PtPdNi2Ge4 in Pm / MACE-MPA-0 (machine-learned potential) / compression modulus 124 GPa
B2 RuAl in Pm-3m / r2SCAN (remark: without LO-TO splitting) / top zone-centre optical mode 325 cm-1
CuAu-I Ga0.5Al0.5As / GFN1-xTB (tight binding) / relative energy vs. C222 ordering 1.062 meV atom⁻¹
cubic barium dichloride in Fm-3m, -0.75% uniaxial deformation along [001] / LDA (remark: doubtful) / CBM effective mass 0.84 m_0